Simulation summary

* amorphous-phase InGaZnO4, O atom (bonded to 4 In at 2.10 to 2.39 Å), undefected host, quenched structure no. 2: r2SCAN with semicore states (remark: such values missed their lab check; a learned potential made the glass) quadrupole coupling C_Q of ¹⁷O -2.31 MHz